First-principles data

* PbO (space group R-3): PBE magnetization M 0.00 μB per atom
* Nb₅Pt₃ (space group Fmmm): r2SCAN volume per atom 16.9 A^3/atom
* chalcopyrite copper aluminum telluride: r2SCAN, of the electrons alone, at long wavelengths birefringence 0.007, index of refraction (n) 2.931 [measured: refractive index = 3.3 (chalcopyrite)]
* delta-titanium dihydride: PBEsol electrical resistivity of a square nanowire 8 nm wide at room temperature 81.5 μΩ cm, phonon-limited resistivity–density product at room temperature 268.4 μΩ cm g/cm³
* BaPdCuSb₂ (space group I4̄m2): r2SCAN+rVV10 density ρ 7.58 g/cm3, energy relative to competing phases 37 meV atom⁻¹, atomization energy per atom 3.97 eV per atom, DOS at E_F 0.29 per eV per atom
* NaMnBi (space group Cmcm): r2SCAN+rVV10 magnetization M 0.00 μB per atom
* Na₃Li₂Bi₄ (space group I4/mmm): r2SCAN+rVV10 magnetization M 0.00 μB per atom
* CaAu5 (space group F-43m): PBEsol ω_log 5.2 meV, intrinsic London penetration depth 53 nm, ξ_0 (clean limit) 4410 nm, λ⟨ω²⟩ 24 meV²
* Ba₂SrSc₂O₆ (space group I4/mmm): r2SCAN calculated electronic band gap 3.03 eV
* HfTiNi (space group Ima2): r2SCAN, from the Fermi surface mean plasma energy ħω_p 1.87 eV
* CsDy₂Cu₃S₅ (space group Cmc2₁): r2SCAN enthalpy of formation -1.46 eV per atom
* WO3 (space group Fd-3m): r2SCAN ion-clamped dielectric constant 5.34, lowest optical phonon frequency -174 1/cm, highest zone-centre vibrational frequency including the LO shift 986 1/cm, greatest of the three principal refractive indices 2.31, largest principal Born effective charge of W 15.69 e [measured: WO3 (P21/c): electronic permittivity = 5 (300 K)]